Q: What does ωB97M-V//ωB97X-D3(BJ) give for dissociative electron ionisation of an isolated HOBr molecule into OH⁺, atomic bromine and 2 outgoing electrons (remark: not checked against measurements)?
A: The thermochemical onset at 0 K is 15.00 eV.

Task: estimate the harmonic transition-state theory on rev-vdW-DF2 result for Br atom transfer from adsorbed TaBr3 to the Al-terminated Al3Ta(110) surface, leaving TaBr2* (remark: this method missed its lab check on barriers).
Answer: log10 k_fwd (s⁻¹) at 200 °C 9.5, log10 k_fwd (s⁻¹) at 300 °C 10.0, log10 k_fwd (s⁻¹) at 400 °C 10.4 and log10 kb (s⁻¹ per site, unit coverages) at 300 °C 8.9

Task: estimate the r2SCAN-D4//ωB97X-D3(BJ) result for the gas-phase dissociative ionization e⁻ + WF5(OiPr) → WF5⁺ + OiPr + 2 e⁻ (remark: not checked against measurements).
Answer: thermochemical onset at 0 K 12.92 eV

Task: estimate the r2SCAN+rVV10 result for the reaction Zn* + HfCl4(g) → [1 Hf in Zn's place, with 2 Cl adsorbed]* + ZnCl2(g) at a top Zn atom (originally bonded to 3 O) on clean (10-10) facet of wurtzite-structure ZnO (1.34 nm² supercell) (remark: not checked against measurements).
Answer: energy change of the conversion reaction -2.80 eV

Q: What does scalar-relativistic ωB97M-V give for an isolated pair of neutral Ar and Ge atoms (lowest electronic state found, head-on collision, by centre-of-mass energy) (remark: not checked against measurements)?
A: The apsis of the collision at 1 eV is 2.176 Å, the apsis of the collision at 3 eV is 1.897 Å, the apsis of the collision at 10 eV is 1.583 Å, the apsis of the collision at 30 eV is 1.305 Å, the apsis of the collision at 100 eV is 1.002 Å and the apsis of the collision at 300 eV is 0.736 Å.

Q: What does DD-PBE0 give for nitrogen substituting for oxygen in amorphous gallium zinc oxide with Ga:Zn = 1:5 (EF − E_CBM = 0, vs. ½N2 and ½O2) (remark: a learned potential made the glass; not checked against measurements, and a related check on crystals missed; a single hole may be bound too weakly)?
A: The std. dev. of formation energy over sites, q = 0 is 0.18 eV.

Task: estimate the DFT (r2SCAN) result for orthorhombic iridium monosilicide [Pnma] (remark: not checked against measurements).
Answer: area-normalised bulk conductance in the ballistic limit ([10-1] direction, 300 K) 0.259 ×10¹⁵ S/m²

Task: estimate the DFT-LDA result for wurtzite Zn0.67Mg0.33O containing 4.17 at.% strontium relative to total cations (fully relaxed Zn30Mg16Sr2O48 supercell, one special quasi-random structure) (remark: not checked against measurements).
Answer: electromechanical coupling coefficient k_t² 13.9 %

Q: What does ωB97M-V/SMD//B3LYP-D4 give for the aqueous cleavage of the Si-N bond of Si(OSi(OH)3)(OH)2-NHSiH3 (a cluster model of nitride with silica on it) by F⁻ (with 3 extra explicit water molecules and 1 M etchant, via an associative route) (remark: this method missed its lab check; ωB97M-V's Si-N barriers are far below those from measured etch rates)?
A: The ΔG‡(25 °C, largest rise from reactants or any earlier minimum) is 55.4 kJ/mol, the log10 of the reaction rate per bond in 1/s from the Eyring equation at 25 °C with 1 M etchant is 3.1 and the Eyring log(k2/M⁻¹ s⁻¹) per bond at 25 °C and infinite dilution is 3.1.

Task: estimate the optB88-vdW//rev-vdW-DF2 result for SiClN(C(CH3)(NCH3))(CH3) adsorbed on Si-terminated MnP-type RhSi(011) (axes b < a < c) (remark: the same calculation in rev-vdW-DF2 missed its lab check).
Answer: formation energy with respect to gaseous CH4, NH3, SiH4, HCl and H2 0.49 eV

Q: What does scalar-relativistic PBE0 give for an isolated pair of neutral Si and Ti atoms (lowest electronic state found, relative to the separate atoms) (remark: not checked against measurements)?
A: The E_int at R = 0.15 Å is 10700.4 eV, the E_int at R = 0.2 Å is 6121.7 eV, the E_int at R = 0.25 Å is 3878.1 eV, the E_int at R = 0.3 Å is 2660.6 eV, the E_int at R = 0.35 Å is 1826.3 eV and the E_int at R = 0.4 Å is 1278.6 eV.

Task: estimate the DFT (r2SCAN) result for B segregant at the coincidence interface between Ir(111) and β-Si3N4(0001) (area per solute 1.60 nm², supercell with 25:3 surface cells, rotation angle 30°, in-plane strains in Si3N4 of 3.2% and 3.2%) (remark: not checked against measurements; an idealized interface, with no sites tried inside the Si3N4; the fracture surfaces are metastable; may not be fully relaxed).
Answer: EFS^seg, bulk Ir interstitial site to Ir fracture surface (negative if bound) -1.36 eV

Q: What does LAK + Landauer transport give for the CsCl-type RuAl(110) / 3.2 O atoms per nm² / CsCl-type RuAl(110) junction (listed from the bottom up, close-packed rows parallel) (remark: the same calculation in r2SCAN missed its lab check on sharp joins of pure metals; an idealized interface)?
A: The ASR (area-specific resistance) is 0.614 fΩ m², the electron reflection coefficient R (mean) is 45.4 % and the area-normalized Landauer conductance is 0.7398 ×10¹⁵ S/m².

Task: estimate the ωB97M-V//ωB97X-D3(BJ) result for the vapor-phase oxidative addition (OA) step Ni(PF3)3 + H2 → NiH2(PF3)3 (remark: this method missed its lab check on transition metals' reaction enthalpies; a species has a lower, rearranged form).
Answer: reaction enthalpy ΔHr (298 K) 1.8 kJ/mol, ΔG_rxn (100 °C, 1 bar) 49.1 kJ/mol, ΔG_rxn (200 °C, 1 bar) 61.9 kJ/mol, ΔG_rxn (300 °C, 1 bar) 74.7 kJ/mol and ΔG_rxn (400 °C, 1 bar) 87.6 kJ/mol

Task: estimate the CCSD(T)//ωB97X-D3(BJ) result for the VI2 + I channel of gas-phase VI3 dissociation (remark: not checked against measurements; some of this molecule's thresholds have a large triples correction).
Answer: 0 K bond dissociation energy 2.11 eV

Task: estimate the transition-state theory on rev-vdW-DF2//r2SCAN+rVV10 result for the reaction O-[C4H12NSi]* + Ru(EtCp)2 → O-Ru(EtCp)* + [C4H12NSi]EtCp (Ru(EtCp)2 = bis(ethylcyclopentadienyl)ruthenium) at a full inhibitor layer of bis(dimethylamino)dimethylsilane (bound by SiMe2(NMe2)2 + H* → SiC4H12N* + C2H7N; 1.8 per nm²) on a-Al2O3 with a surface OH coverage of 7.2 per nm² (supercell area 1.11 nm², p_gas = 10 Pa) (remark: not checked against measurements; from a constrained structure, not a true saddle; one patch of a glass that a learned potential made; the final products' energy is unknown; the slab has a lower form; with estimated vibrations).
Answer: log10 of the net rate per site in s⁻¹ at 150 °C, ignoring competing reactions -66.9, log10 of the net rate per site in s⁻¹ at 250 °C, ignoring competing reactions -54.6 and log10 of the net rate per site in s⁻¹ at 350 °C, ignoring competing reactions -46.2

Task: estimate the hybrid DFT (HSE06) result for the As_N–H_i center in wurtzite gallium nitride (ground-state configuration in each charge state) (remark: not checked against measurements).
Answer: lowest principal elastic dipole moment at charge -1 and EF = Ev (positive sign: defect expands the lattice) 24.2 eV, intermediate principal value of the elastic dipole tensor (positive = expansive) for charge state -1, Fermi level at the VBM 24.4 eV and maximum eigenvalue of the elastic dipole tensor Pij for q = -1 and EF = E_VBM (positive = expansive) 30.3 eV

Task: estimate the r2SCAN ΔSCF on r2SCAN+rVV10 geometries result for a C atom (in CHO2; bonded to H and 2 O) of reacted HCOOH (split into CHO2 (on Mg) and H (on O)) on bare (100) face of MgO (surface concentration Γ = 0.71 nm⁻²) (remark: not checked against measurements; other products may be lower).
Answer: initial-state part of the C 1s shift (relative to C bonded to H and 2 O in gaseous HCOOH) -1.14 eV

Q: What does ωB97M-V//ωB97X-D3(BJ) give for the gas-phase dissociation InMe(hfac) → In(hfac) + CH3 (hfac: hexafluoroacetylacetonato) (remark: not checked against measurements)?
A: The 0 K bond dissociation energy is 0.69 eV.

Q: What does DFT (r2SCAN) give for an O atom (bonded to 1 In and 2 Zn; 3.43 Å from the defect) at an O vacancy (charge 0; the missing O was bonded to 1 In, 1 Ga and 2 Zn; nearest metals Ga at 1.7 Å, In at 1.9 Å, Zn at 2.4 Å, Zn at 2.9 Å and Zn at 2.9 Å) in amorphous oxide with a metal composition of In:Ga:Zn = 3:1:2 (remark: not checked against measurements; a learned potential made the glass; includes a lasting rearrangement of the glass; with the core hole its sign may differ)?
A: The initial-state O 1s binding energy relative to the average for oxygen in the defect-free film is -0.88 eV and the O 1s binding energy shift in the initial-state approximation, relative to the same atom without the defect is -0.43 eV.

Task: estimate the transition-state theory on RPBE//r2SCAN+rVV10 result for the etch step (*O)3SiBr + HCl(g) → (*O)3SiCl + HBr(g) (HCl replacing Br) on hydroxylated (101) face of α-cristobalite (SiO2) bearing 4.9 Q³ silanols per nm² (cell area 1.63 nm²) (remark: r2SCAN+rVV10 missed its lab check on barriers).
Answer: log10 of the reaction rate per free site in s⁻¹ from the gas phase at 1 Torr and 25 °C -28.6, log10 of the reaction rate per free site in s⁻¹ from the gas phase at 1 Torr and 250 °C -15.3 and log10 of the reaction rate per free site in s⁻¹ from the gas phase at 1 Torr and 600 °C -8.1

Task: estimate the DFT (r2SCAN) result for one impact of a neutral 15 eV He atom on clean W(100) surface (incident along the normal, on a line that passes 1.18 Å from W at the top and 1.79 Å from W at the top, slab at 0 K, at the moment of the greatest force on the projectile) (remark: not checked against measurements; one trajectory, not a mean).
Answer: potential energy U, with U = 0 for the slab at rest and the projectile infinitely far away 6.38 eV

Task: estimate the rev-vdW-DF2//r2SCAN+rVV10 result for initially clean a-InGaZnO4 after O → 2 Cl exchange at 1.7 O sites per nm² (1.16 nm² supercell) (remark: one patch of a glass that a learned potential made).
Answer: shift of the vacuum level from the unmodified surface, relative to the potential deep in the slab 0.42 eV

Task: estimate the TASK result for O vacancy in the vicinity of the a-InGaZnO4/a-SiO2 interface (d = 6.4 Å from interface 1 into a-InGaZnO4, first shell 1 Ga / 1 In / 1 Zn) (remark: one site in one model; the glass itself may hold the carrier; a nearby site is lower; a lower state of another sort isn't counted; a lower structure may be missing; the same calculation in HSE06 missed its lab check).
Answer: trap energy ET − EV for the +2/0 transition, with respect to the a-InGaZnO4 valence band 1.89 eV